Computed values

| Crystal | System | Theory | Remark | Result |
|---|---|---|---|---|
| bare NiAl(110) surface | surface Al atom (bonded to 6 Ni and 2 Al, and to Cl of the adsorbate; 0.2 Å above the adsorbate-free surface's top heavy atom) beside intact adsorbed AlMe2Cl, coverage 1.08 per nm² | PBEsol ΔSCF on r²SCAN+rVV10 geometries | its lab check passed, but had no case like this; its calibration, in a metal, may not carry over | Al 2p3/2 BE (vs. E$_{F}$, one-point calibration to experiment) 72.90 eV |
| bare AlN(10-10) surface | surface Al atom (bonded to 3 N, and to C of the adsorbate; level with the adsorbate-free surface's top heavy atom) beside reacted AlMe3 (split into C2H6Al (on Al and N) and CH3 (on Al)), coverage 1.08 per nm² | PBEsol ΔSCF on r²SCAN+rVV10 geometries | its lab check passed, but had no case like this; its calibration, in a metal, may not carry over; other products may be lower | E$_{B}$(Al 2p3/2) (adsorbate-free surface E$_{vac}$ = 0, calibrated to one experimental line) 78.21 eV |